First-principles data

Q: What does LAK on r2SCAN geometries give for a Ga atom (bonded to 4 O; 2.52 Å from the defect) at interstitial H (charge +1; as a hydroxyl; nearest metals Ga at 2.4 Å, Ga at 2.5 Å, Zn at 2.6 Å, Zn at 2.7 Å and Ga at 2.9 Å) in amorphous In-Ga-Zn-O (In:Ga:Zn = 1:3:6) (remark: such values missed their lab check; a learned potential made the glass)?
A: The NQCC C_Q for Ga-71 is 18.0 MHz.

Q: What does r2SCAN+rVV10 give for (Na, Sc)-codoped ZnO in the rocksalt structure (8.33% and 8.33% of cation sites, respectively) (fully relaxed Zn<sub>40</sub>Na<sub>4</sub>Sc<sub>4</sub>O<sub>48</sub> supercell, one special quasi-random structure)?
A: The ECN(Zn) is 5.9, the average bond distance of Zn to its bonded neighbors is 2.130 Å, the ECN(Sc) is 5.9, the average bond distance of Sc to its bonded neighbors is 2.109 Å, the ECN(Na) is 6.0 and the average bond distance of Na to its bonded neighbors is 2.266 Å.

Task: estimate the HSE06 ΔSCF on r2SCAN geometries result for the B–Be complex (B<sub>C</sub>–Be<sub>C</sub>) in diamond (C) (charge -1, atom: B with 3 C at 1.53 Å and 1 Be at 2.02 Å, part of the defect) (remark: such values missed their lab check, which had only other elements; one k-point can split like atoms by about 0.3 eV).
Answer: B 1s core-level binding energy shift relative to substitutional B on the C site in charge state -1 1.86 eV

Q: What does DFT-HSE06 give for Cr on Ga's site in zinc-blende GaAs (F-43m) (in its lowest form at each charge)?
A: The ΔE^f (q = +1, E<sub>F</sub> = E<sub>v</sub>, hydrostatic, ΔV/V<sub>0</sub> = -1.5%) is 9 meV, the ΔE^f (q = +1, E<sub>F</sub> = E<sub>v</sub>, hydrostatic, ΔV/V<sub>0</sub> = +1.5%) is -10 meV, the strain-induced shift in formation energy for the lowest-energy defect orientation, uniaxial stress along [110], -1% strain, q = +1, E<sub>F</sub> = E<sub>VBM</sub> is 61 meV and the strain-induced shift in formation energy for the lowest-energy defect orientation, uniaxial stress along [110], +1% strain, q = +1, E<sub>F</sub> = E<sub>VBM</sub> is 28 meV.

Task: estimate the r2SCAN on HSE06 geometries result for the F–Mg complex (F<sub>O</sub>–Mg<sub>Hf</sub>) in HfO<sub>2</sub> (Pca2<sub>1</sub>, #29) (charge 0, spin 1/2, on the O site with 3 Hf at a mean 2.10 Å, about C1 symmetry, nucleus: Hf with 7 O at 2.02 to 2.24 Å, 2.24 Å from the atom with the most spin) (remark: this charge is never the stable one; the electron may be partly the host's own; the isotropic part lacks core polarization).
Answer: isotropic hyperfine coupling constant of ¹⁷⁷Hf -15.5 MHz and ¹⁷⁷Hf dipolar HFC A<sub>dip</sub> (A∥ = A<sub>iso</sub> + 2A_dip) 0.27 MHz

Q: What does HISS give for carbon on the gallium site near the interface of Si<sub>3</sub>N<sub>4</sub> on polar-face GaN (5.7 Å inside GaN from interface 1, Si<sub>3</sub>N<sub>4</sub>/GaN on the (0001) Ga face) (remark: one site in one model; shallow levels aren't counted)?
A: The equilibrium trap charge state with the Fermi level at E<sub>v</sub> of GaN is 1 e and the most stable defect charge when the Fermi energy is at the bottom of the GaN conduction band is 0.00 e.

Task: estimate the RPBE//rev-vdW-DF2 result for ring opening of adsorbed cyclo[CH(O)CHCHCHCH] to CHCHCHCHCHO* on Pt(111).
Answer: forward activation barrier from the adsorbed reactant 0.86 eV

Task: estimate the RPBE//rev-vdW-DF2 result for cyclo[CCCCHCH] adsorbed on the Ru(10-15) surface bearing 8.9 O per nm² (cell cross-section 1.35 nm^2) (remark: the same calculation in rev-vdW-DF2 missed its lab check on clean surfaces; the layer rearranges into a higher form than its reference, and a lower one may exist; the search may have missed a lower arrangement of the layer).
Answer: formation energy relative to CH<sub>4</sub>(g) and H<sub>2</sub>(g) 8.72 eV and adsorption energy difference from the bare surface (positive if weaker) 1.55 eV

Task: estimate the r2SCAN+rVV10 result for bare 4H-SiC(11-20) with adsorbed O<sub>2</sub> (molecularly adsorbed at 0.93 per nm²).
Answer: deformation energy of the surface 0.98 eV, deformation energy of the adsorbate 1.93 eV, interaction energy of adsorbate and substrate frozen in their adsorbed geometries -5.58 eV, nonlocal dispersion contribution to the adsorption energy -0.16 eV, change in zero-point energy upon adsorption 0.07 eV and highest normal-mode wavenumber of the adsorbate in the harmonic approximation 943 cm^-1

Q: What does binary-encounter-Bethe (BEB) theory on G0W0 levels//ωB97X-D3(BJ) give for gaseous TeH(tBu) (name: (tert-butyl)hydridotellurium) (remark: not checked against measurements)?
A: The total electron ionization cross section at 50 eV is 17.5 Å², the total electron ionization cross section at 70 eV is 17.9 Å², the total electron ionization cross section at 100 eV is 16.9 Å², the total electron ionization cross section at 200 eV is 12.8 Å², the total electron ionization cross section at 500 eV is 7.24 Å² and the total electron ionization cross section at 1000 eV is 4.33 Å².

Q: What does r2SCAN on HSE06 geometries give for Ag on Zn's site next to interstitial Li in wurtzite ZnO (P63mc) (charge +1, spin 1/2, about Cs symmetry, nucleus: Ag with 4 O at 2.03 to 2.38 Å and 1 Li at 2.60 Å, part of the defect and with the most spin) (remark: transition-metal guests' couplings missed their lab check; the orbital term is left out, and may be large)?
A: The a<sub>iso</sub>(¹⁰⁷Ag) is -64.8 MHz and the silver-107 anisotropic hyperfine interaction parameter b (with A∥ = a + 2b) is -21.6 MHz.

Task: estimate the r2SCAN with HSE06 band edges result for O replacing P in InAlP<sub>2</sub> (P-4m2, #115) (remark: a further charge may be stable; this method missed its lab check).
Answer: highest thermodynamically stable charge state 1 e and lowest stable defect charge state -1 e

Q: What does DFT-r2SCAN give for CdSe (P63mc) (wurtzite structure, in shear on (0001) along [1-100], other stresses relaxed)?
A: The lowest Christoffel eigenvalue ρv² over all propagation directions at 24.5% shear strain is 2.2 GPa.

Task: estimate the ωB97M-V/SMD//B3LYP-D4 with no outer waters result for [Ge(C<sub>3</sub>H<sub>4</sub>O<sub>3</sub>)(OH)<sub>3</sub>]⁻(aq) (trigonal bipyramidal, singlet, ligand bound by 1 alcohol O and 1 carboxyl O; ligand, in any protonation state: L-lactate).
Answer: E<sub>HOMO</sub> -9.898 eV, LUMO energy (may be a diffuse state) 0.762 eV, continuum solvation energy -268.3 kJ mol⁻¹ and μ (center-of-mass origin) 5.09 D

Task: estimate the dielectric-dependent range-separated hybrid r2SCAN result for Al adatom defect on a suspended 1T-SnS<sub>2</sub> monolayer (remark: a further charge may be stable).
Answer: favored charge state with the Fermi energy at the gap centre 1 e, q<sub>max</sub> (stable charge states) 2 e and lowest thermodynamically stable charge state -1 e

Task: estimate the r2SCAN with HSE06 band edges result for Re replacing Al in yttrium aluminum garnet (Y<sub>3</sub>Al<sub>5</sub>O<sub>12</sub>) (at the 16a Wyckoff position with 6 O nearest neighbours, average distance 1.92 Å) (remark: the carriers may be the host's own; a charge may not be stable).
Answer: highest thermodynamically stable charge state 4 e